Computed values

low-density a-InGaZnO<sub>4</sub> (ρ = 5.24 g/cm³), Ga atom (neighbours O at 1.79, 1.81 and 1.85 Å; H at 1.69 Å; nearest metal Ga at 3.02 Å; 1.69 Å from the defect) at an O vacancy holding one H (charge -1; as H on metal; the missing O was bonded to 2 Ga and 1 Zn; nearest metals Ga at 1.7 Å, Ga at 1.8 Å, Zn at 3.1 Å, Zn at 3.3 Å and In at 3.4 Å) by r2SCAN ΔSCF (remark: not checked against measurements; a learned potential made the glass; metals trap two of the electrons, and in HSE06 such forms are almost never as stable as charge +1; without the cell's charged background, about 0.2 eV higher per unit of positive charge) => ΔE<sub>B</sub>(Ga 2p) with respect to the pristine-film Ga average -0.01 eV